Simulation summary

## H-terminated Si(100)-(2×1) (one H per dimer atom), O atom (in C2HCoO2; bonded to C; one of 2 alike) of the adsorbed product of the step Si-H* + CoCp(CO)2 → Si-Co(CO)2* + CpH, θ = 0.85 nm⁻²
r2SCAN on r2SCAN+rVV10 geometries results
remark: the product may have lower forms
ground-state partial charge on O from Bader analysis: -1.16 e
atoms-in-molecules (AIM) charge on O with the core vacancy present and its charge counted: -0.69 e
change in adsorbate Bader electron population from the ground state to the core-hole state (overestimates electron transfer): 0.53

## hydroxylated (-111) surface of monoclinic HfO2, with 2.3 terminal and 2.3 bridging OH per nm², after 4.6 OH per nm² have been exchanged for F, one impact of a neutral 50 eV Ar atom, normal incidence, aim point 0.1 Å from the highest-lying Hf, line–atom distances 1.88 Å (F, 0.6 Å above top) and 0.10 Å (Hf, 0.4 Å below top), 0 K slab, depth = distance below the highest host atom, negative when above
r2SCAN molecular dynamics results
remark: the pseudopotentials make the closest collision's repulsion too high; one trajectory, not a mean
nearest-neighbor distance dNN of the projectile at 0.8 fs: 3.94 Å
nearest-neighbor distance dNN of the projectile at 5 fs: 3.39 Å
nearest-neighbor distance dNN of the projectile at 9.2 fs: 2.87 Å
nearest-neighbor distance dNN of the projectile at 13.4 fs: 2.42 Å
nearest-neighbor distance dNN of the projectile at 17.7 fs: 1.80 Å
nearest-neighbor distance dNN of the projectile at 22.7 fs: 1.37 Å

## amorphous In-Zn mixed oxide with a molar In-to-Zn ratio of 1:5, O atom (bonded to 2 In and 2 Zn; 3.43 Å from the defect) at an O vacancy holding one H (charge +1; as H on metal; the missing O was bonded to 4 Zn; nearest metals Zn at 1.9 Å, Zn at 2.0 Å, Zn at 2.1 Å, Zn at 2.1 Å and Zn at 3.5 Å)
DFT (r2SCAN) results
remark: such values missed their lab check; a learned potential made the glass
electric quadrupole coupling constant C_Q of the O-17 nucleus: 1.43 MHz
electric field gradient asymmetry parameter: 0.83

## mixed H/F-terminated Ge(111), made from the one-H-per-top-Ge-atom surface by replacing 2.4 H per nm² with F, cell area 1.25 nm²
HSE06//r2SCAN+rVV10 results
remark: r2SCAN+rVV10 missed its lab check on level shifts
vacuum-level shift ΔE_vac from the unmodified surface, with the slab-interior potential as reference: 0.96 eV

## monoclinic (P21/c) ZrO2 with Mg on 3.12% of the cation sites and Mo on 3.12% of the cation sites, stress-free, one quasi-random Zr30MgMoO64 cell
HSE06 on r2SCAN+rVV10 geometries results
remark: not checked against measurements
ΔE vs. Pca2_1: -58.6 meV per formula unit

## a 2-atom Mn cluster on monolayer 1T-PtSe2, lowest heaped or upright form
r2SCAN+rVV10 results
remark: the heaped form may be barely stable, or a saddle; its magnetic state differs between methods
shortest intracluster Mn–Mn distance: 2.79 Å
shortest adsorbate–Se(surface) distance: 2.48 Å
total Bader charge of the cluster: 0.98 e
net spin magnetisation of the cluster by Hirshfeld partitioning: 9.7 μ_B
energy to detach the cluster from the support with its shape held frozen (positive if bound): 2.06 eV

## gaseous MgBr2, name: magnesium dibromide
binary-encounter-Bethe (BEB) theory on Hartree-Fock orbitals with an ωB97M-V threshold results
remark: this method missed its lab check
peak value of the total electron ionisation cross-section Q_ion: 10.9 Å²

## amorphous indium gallium zinc oxide with an atomic ratio of In:Ga:Zn = 2:1:1, O atom (bonded to 3 In; to 3 In and 1 Ga without the defect; 3.76 Å from the defect) at an O vacancy (charge +2; the missing O was bonded to 3 In and 1 Ga; nearest metals In at 2.2 Å, In at 2.3 Å, Ga at 2.4 Å, In at 2.5 Å and In at 3.3 Å)
DFT (r2SCAN) results
remark: such values missed their lab check; a learned potential made the glass
electric quadrupole coupling constant C_Q of the O-17 nucleus: 5.25 MHz
electric field gradient asymmetry parameter: 0.41

## a-SiO2 with 4.1 OH/nm², etch step (*O)3SiF + HF(g) → (*O)2SiF2 + *OH (HF breaking the Si-O back bond), starting geometry around one Si atom: Si-F bond of 1.58 Å, Si-O bonds of 1.60, 1.61 and 1.63 Å, in a cell of 1.45 nm²
r2SCAN+rVV10 results
remark: not checked against measurements; one patch of a glass that a learned potential made; one site of one small amorphous model; the reference surface relaxed to a lower form; the surface is metastable, as it has a lower form
adsorption energy E_ads prior to reaction, with negative values for exothermic adsorption: -0.65 eV

## ZnTe [F-43m], Al on Zn's site next to Al on Zn's site, charge 0, Cs symmetry, local vibrational mode: the 4th highest of 5
DFT (r2SCAN) results
harmonic vibrational frequency: 267 cm⁻¹

## (01-12) CrF3 at the fivefold site, reaction Cr(acac)2* + F* + Sn(acac)2(g) → Cr(acac)3* + SnF(acac)(g) at a top Cr atom (originally bonded to 5 F), cell area 1.27 nm²
HSE06-D3(BJ)//r2SCAN+rVV10 results
remark: not checked against measurements; a state may be metastable; crowded by its periodic images
ligand uptake energy (negative = exothermic): 1.51 eV

## amorphous Ga2O3, O atom (bonded to 3 Ga; 2.38 Å from the defect) at an O vacancy holding one H (charge -1; as H on metal; the missing O was bonded to 3 Ga; nearest metals Ga at 1.5 Å, Ga at 1.7 Å, Ga at 2.0 Å, Ga at 3.1 Å and Ga at 3.3 Å)
LAK on r2SCAN geometries results
remark: such values missed their lab check; a learned potential made the glass; metals trap two of the electrons
electric quadrupole coupling constant C_Q of the O-17 nucleus: 5.23 MHz

## first transition state in the aqueous cleavage of the Si-Si bond of SiH2(SiH3)-SiH3 (a cluster model of silicon) by OH⁻, 4 further explicit waters, etchant at 1 mol/L, associative path; at this point: Si-O forms
B3LYP-D4/C-PCM results
length of the Si–Si bond to the leaving group: 2.344 Å
imaginary-mode frequency νi (magnitude): 74 cm⁻¹
forming Si–O bond distance: 2.153 Å
angle between the incoming and leaving groups at the reaction center: 84 °

## monoclinic ZrO2 [P21/c], Ru on Zr's site, charge -3, spin 1/2, about C1 symmetry, nucleus: O with 3 Zr at 2.07 to 2.16 Å, 2.99 Å from the atom with the most spin
hybrid DFT (HSE06) results
remark: this charge is never the stable one
oxygen-17 hyperfine interaction tensor eigenvalue closest to zero: -14.6 MHz
principal component of A(¹⁷O) with the second-largest magnitude: -14.7 MHz
¹⁷O A-tensor eigenvalue of largest magnitude: -24.4 MHz
A_iso^core(¹⁷O): 2.27 MHz

## alpha-gallium mononitride, defect pair of B on the Ga site and Mn on the Ga site, charge +2, Cs symmetry, local vibrational mode: the 4th highest of 8 found about its light atoms, mostly of atoms other than the defect's B, in a phonon gap
DFT (r2SCAN) results
remark: its lab check passed, but had no case like this
harmonic vibrational frequency: 503 cm⁻¹
mode wavenumber in the harmonic approximation (one N 1.53 Å from the defect's B labelled as ¹⁵N rather than ¹⁴N): 494 cm⁻¹

## zinc-blende GaAs [F-43m], Se on As's site next to a vacancy of Ga, in its lowest form at each charge
hybrid DFT (HSE06) results
lowest eigenvalue of the elastic dipole tensor in charge state -2, with the Fermi level at the VBM (positive for lattice expansion): -6.1 eV
intermediate principal value of the elastic dipole tensor (positive = expansive) for charge state -2, Fermi level at the VBM: -6.1 eV
largest eigenvalue of the defect force-dipole tensor at charge -2, with the Fermi level at the valence band edge (positive when the defect expands the lattice): -5.2 eV

## 4H-carborundum, Rh on the Si site, 4H, charge state -2, S = 3/2, hexagonal Si site, approximately C_3v symmetry
PBEsol on HSE06 geometries results
total spin population on the C atoms: 1.25 electrons
total spin population on the Rh atoms: 1.14 electrons
total spin population on the Si atoms: 0.62 electrons

## reaction Co(iPr-amd)2(g) + 17/10 SiH4(g) → Co(s) + 17/10 SiH3N(C(CH3)(NCH(CH3)2))(CH(CH3)2)(g) + 1/4 CH3CH2CH3(g) + 3/5 HCN(g) + 21/20 CH4(g), iPr-amd: N,N'-diisopropylacetamidinate
rev-vdW-DF2 results
remark: this method missed its lab check, putting depositions too far uphill
ΔE_elec of reaction: -2.00 eV
free energy of reaction, ΔGr, at 200 °C and a partial pressure of 1 bar for each gas: -2.75 eV
free energy of reaction, ΔGr, at 300 °C and a partial pressure of 1 bar for each gas: -2.92 eV
free energy of reaction, ΔGr, at 400 °C and a partial pressure of 1 bar for each gas: -3.09 eV

## gaseous Bi(SiH3), name: (silyl)bismuth
binary-encounter-Bethe (BEB) theory on Hartree-Fock orbitals with an ωB97M-V threshold results
remark: this method missed its lab check
peak value of the total electron ionisation cross-section Q_ion: 10.5 Å²

## amorphous InGaZnO4 generated with a cooling rate of 3 K/ps, Zn atom (bonded to 5 O at 1.97 to 2.21 Å), defect-free quenched configuration #6
r2SCAN with semicore states results
remark: such values missed their lab check; a learned potential made the glass
electric quadrupole interaction constant C_Q(⁶⁷Zn): 12.4 MHz

## amorphous Ga-Zn oxide (Ga:Zn = 2:1), O atom (bonded to 3 Ga and 1 Zn; 3.41 Å from the defect) at an O vacancy holding one H (charge +1; as H on metal; the missing O was bonded to 2 Ga and 2 Zn; nearest metals Ga at 1.7 Å, Ga at 2.2 Å, Zn at 2.5 Å, Zn at 2.5 Å and Zn at 2.9 Å)
LAK on r2SCAN geometries results
remark: such values missed their lab check; a learned potential made the glass
electric quadrupole coupling constant C_Q of the O-17 nucleus: -1.43 MHz

## Nb2O5 in the amorphous state, one triplet O2 molecule
transition-state theory on r2SCAN+rVV10 results
remark: not checked against measurements; a learned potential made the glass; the search can miss sites where the gas takes an electron or reacts; uncertain by an order of magnitude or more; a real film may be far more permeable; in some cells what the saddle joins is unconfirmed, or the top is approximate, as no saddle converged, or a lower path may be missing
log10 permeability in mol/(m s Pa) at 25 °C (dilute-gas limit, median of 5 cells): -41.0
log10 permeability in mol/(m s Pa) at 200 °C (dilute-gas limit, median of 5 cells): -31.7
log10 permeability in mol/(m s Pa) at 400 °C (dilute-gas limit, median of 5 cells): -26.9

## adsorbed Mn monomer on Rh(111) stretched biaxially by 3%
transition-state theory on RPBE with PBEsol's prefactor results
remark: not checked against measurements; only a scale, as the barrier is under 3 kT
jump rate per path along the easiest diffusion direction at 250 °C: 1.3e+11 s⁻¹
jump rate per path along the easiest diffusion direction at 400 °C: 2.4e+11 s⁻¹

## reduction [WOF4(OH)]⁻ + H⁺ + e⁻ = [WOF4(H2O)]⁻ in aqueous solution
r2SCAN-D4/SMD//B3LYP-D4 with no outer waters results
remark: the same calculation in ωB97M-V/SMD missed its lab check; the method's mean absolute error on like measurements is 0.26 V
standard redox potential (vs. SHE): -0.69 V